AgO$_3$Ta [R$\bar{3}$c] | r2SCAN+rVV10 | magnetic moment 0.0 μB/atom
LiCd2BrCl4 [P3m1] | r2SCAN+D4 | magnetic moment 0.0 μB/atom
BaCaP$_2$ [R$\bar{3}$m] | r2SCAN meta-GGA | magnetic moment 0.0 μB/atom
NbOBrCl [C2], start: r²SCAN | G0W0@r2SCAN | lowest direct QP gap from one-shot GW starting from r2SCAN 2.27 eV | offset of the smallest direct gap above the band gap in G0W0 starting from r2SCAN 0.09 eV
CsNb2O5F [Cc] | r2SCAN meta-GGA (remark: without LO-TO splitting) | highest optical phonon frequency at Γ 914 1/cm
O$_5$Pb$_2$Te [C2/c] | r2SCAN+rVV10 | magnetic moment 0.0 μB/atom
GaNbO$_6$Sr$_2$ [I4/m] | r2SCAN+rVV10 | m*$_{DOS}$,e 5.40 mₑ | electron effective mass in the lightest direction 1.25 mₑ | m*$_e$ along the heaviest axis 2.47 mₑ | CB to CB+1 separation ΔE at the CBM k-point 0.00 eV | valence-band DOS effective mass 6.69 mₑ | smallest principal effective mass of holes 1.14 mₑ
LiOsSnZr [F$\bar{4}$3m] | GGA-PBEsol | ω$_{log}$ 16.2 meV | defect-free London length λ$_L$ 61 nm | superconducting coherence length in the clean limit 56 nm | Fermi-surface variation of the superconducting energy gap Δ 26 % | twice the first moment of the Eliashberg function α²F(ω) 261 meV²
Al$_2$O$_8$PV [P1] | GGA-PBEsol | optical permittivity ε$_{opt}$ 2.65 | frequency of the lowest-lying optic mode at the zone centre 58 1/cm | top of the phonon spectrum at Γ with the LO–TO correction applied 1211 1/cm
AuRbTe [Pmma] | r2SCAN meta-GGA | enthalpy of formation -0.8 eV per atom
CoHO$_2$ [R3m] | a switching path (energies and Berry phases in r2SCAN+rVV10) | ideal polarisation reversal field 2.9 MV/cm
Mg$_2$S$_6$Zr$_3$ [C2/m] | r2SCAN meta-GGA | largest atomic magnetic moment 0.19 μB | magnetic polarization J 0.05 T | absolute spin polarisation at the Fermi level 11 % | energy gain of the FM state over the most stable alternative spin configuration 11.2 meV per magnetic atom
Au$_2$LiMg [Fm$\bar{3}$m] | r2SCAN, for the best-conducting or the mean polarisation | lowest plasmon resonance energy (max-conductivity or avg. polarization) 6.60 eV
Au$_5$H$_{15}$K$_2$Na$_3$ [C2/m] | an independent-particle absorption spectrum (r2SCAN, shifted to HSE06's gap) (remark: by direct transitions alone, 0.07 eV above the indirect gap) | optical absorption edge taken at α = 1 μm⁻¹ 1.34 eV
LaBeN2 [I-42d] | r2SCAN meta-GGA | V/N 12 Å³ per atom
NaPdSb [F$\bar{4}$3m] | r2SCAN meta-GGA | V/N 22 Å³ per atom